SG4 gives GaAl4N2P3 (I-4m2, no. 119) ((001) in-plane biaxial strain of -1.6%) a cell volume per atom of 15.4 A^3/atom. HSE06 predicts that Sc6O (P-31m, no. 162) has a cell volume per atom of 21.1 A^3/atom. TM predicts that Cd2OTe (I-42d, no. 122) has a cell volume per atom of 23.6 A^3/atom. LDA gives In2SSe2 (R-3m, no. 166) a cell volume per atom of 23.1 A^3/atom.